{"compound": "SnZr3CGe3", "space_group": "P3m1", "method": "TPSS", "remark": "doubtful: it includes the strain energy of another functional's geometry", "ΔE_f [eV per atom]": 0.17}